First-principles data

r²SCAN+rVV10 predicts that free-standing 2H-WSe2 monolayer with F replacing one Se atom and a neighbouring Se atom missing from the same plane (remark: the same atoms are lower as another defect; not checked against measurements) has a defect formation energy in the neutral charge state, with chemical potentials set by F2 gas and solid Se of 2.16 eV.

HSE06 gives an adatom of Cu on free-standing monolayer 2H-WS2 (remark: not checked against measurements) an uncharged-defect formation energy (μ_Cu from bulk fcc Cu) of 2.46 eV.

r²SCAN+rVV10 predicts that O2 occupying one sulfur site in suspended monolayer GaS (remark: not checked against measurements) has a neutral formation energy from O2 gas and α-S of -4.05 eV.

rev-vdW-DF2 predicts that As substitutional at the S site of freestanding single-layer 1T-ZrS2 (remark: a lower bound, as the guest's own compounds aren't counted; not checked against measurements) has an uncharged-defect formation energy (Zr-rich, μ_As from solid As) of 0.54 eV and an uncharged-defect formation energy (S-rich, μ_As from solid As) of 2.89 eV.

HSE06 predicts that OH-for-S substitution in a free-standing octahedral (1T) SnS2 monolayer (remark: depends on the cell's size; a lower bound, as the guest's own compounds aren't counted; not checked against measurements) has a neutral formation energy, Sn-rich, with O from O2 gas and H from H2 gas of -1.95 eV and a neutral formation energy, S-rich, with O from O2 gas and H from H2 gas of -1.27 eV.

HSE06 predicts that an adatom of S on free-standing monolayer MoS2 (2H) under 2% biaxial compression (remark: not checked against measurements) has a neutral-defect formation energy with μ_S from α-S of 1.18 eV, a formation energy in charge state 0 with the chemical potentials at the Mo-rich limit of 2.62 eV and a formation energy in charge state 0 with the chemical potentials at the S-rich limit of 1.18 eV.

HSE06 predicts that substitutional Pd on the Se site in freestanding 2H-MoSe2 monolayer (remark: a hybrid suits the metal reservoir poorly; not checked against measurements) has a formation energy when neutral (from fcc Pd and solid Se) of 2.29 eV.

r²SCAN+rVV10 predicts that substrate-free 1L 2H-MoTe2 with one N adatom (remark: the same atoms are lower as another defect; not checked against measurements) has a formation energy of the neutral defect relative to gas-phase N2 of 3.94 eV.

HSE06 gives a vacancy on an outer site of S in free-standing monolayer TiS3 (remark: not checked against measurements) a neutral-defect formation energy with μ_S from α-S of 0.19 eV, a formation energy in charge state 0 with the chemical potentials at the Ti-rich limit of -1.30 eV and a formation energy in charge state 0 with the chemical potentials at the S-rich limit of 0.19 eV.

HSE06 predicts that S_Se substitutional impurity in unsupported Janus monolayer MoSSe with 2H structure (remark: not checked against measurements) has a formation energy when neutral (from α-S and solid Se) of -0.37 eV.

rev-vdW-DF2 predicts that a vacancy of In beside a vacancy of Se in free-standing monolayer InSe (remark: not checked against measurements) has an E_form of the neutral defect relative to elemental solid In and solid Se of 3.47 eV, a formation energy in charge state 0 with the chemical potentials at the In-rich limit of 2.58 eV and a formation energy in charge state 0 with the chemical potentials at the Se-rich limit of 2.58 eV.

rev-vdW-DF2 gives Y on Se's site in free-standing monolayer 1T-PtSe2 (remark: depends on the cell's size; the same atoms are lower as another defect; not checked against measurements) a formation energy when neutral (from hcp Y and solid Se) of -0.34 eV.

r²SCAN+rVV10 predicts that Ga_Sn in free-standing puckered monolayer SnS (remark: a lower bound, as the guest's own compounds aren't counted; not checked against measurements) has an uncharged-defect formation energy (Sn-rich, μ_Ga from solid Ga) of 0.53 eV and an uncharged-defect formation energy (S-rich, μ_Ga from solid Ga) of -0.24 eV.

r²SCAN+rVV10 predicts that a single gold atom adsorbed on a suspended GaSe monolayer (remark: not checked against measurements) has an uncharged-defect formation energy (μ_Au from bulk fcc Au) of 2.89 eV.

HSE06 predicts that Pt substitutional at the S site of freestanding single-layer 1T-PtS2 (remark: depends on the cell's size; a hybrid suits the metal reservoir poorly; not checked against measurements) has a formation energy when neutral (from fcc Pt and α-S) of 1.78 eV, a formation energy in charge state 0 with the chemical potentials at the Pt-rich limit of 1.06 eV and a formation energy in charge state 0 with the chemical potentials at the S-rich limit of 3.21 eV.

r²SCAN+rVV10 gives B on N's site beside a vacancy of N in free-standing monolayer h-BN (remark: depends on the cell's size; not checked against measurements) a formation energy when neutral (from α-B and N2 gas) of 13.12 eV, a formation energy in charge state 0 with the chemical potentials at the B-rich limit of 7.74 eV and a formation energy in charge state 0 with the chemical potentials at the N-rich limit of 15.81 eV.

rev-vdW-DF2 gives vanadium on W's site in free-standing monolayer WSSe (Janus 2H) (remark: not checked against measurements) a formation energy of the neutral defect, referenced to bcc V and bcc W of -0.06 eV.

r²SCAN+rVV10 predicts that W_Si point defect in suspended monolayer WSi2N4 (remark: not checked against measurements) has a formation energy when neutral (from bcc W and diamond-structure Si) of 5.30 eV.

r²SCAN+rVV10 gives an adatom of Bi on free-standing monolayer phosphorene (remark: not checked against measurements) an uncharged defect formation energy with solid bismuth as the reservoir of 1.92 eV.